OV⁰ in 3C-SiC at (−1, −1, 0)% strain, 3% ¹³C and 1% ²⁹Si by PBE (216 sites) and PyCCE → average number of nuclear-spin memories per center 0.483, FID time T2* 1.25 µs, spin-echo coherence time 1.30 ms